DFT results

AlGa2Sc2 [No. 127] was studied in r²SCAN, where its n(Sc 3d) per atom summed over filled states equals 1.8, its centroid of the occupied Sc 3d PDOS (EF = 0) equals -1.62 eV, its n(Ga 4s) per atom summed over filled states equals 1.1, its centroid of the occupied Ga 4s PDOS (EF = 0) equals -6.82 eV, its n(Ga 4p) per atom summed over filled states equals 2.5 and its centroid of the occupied Ga 4p PDOS (EF = 0) equals -2.72 eV.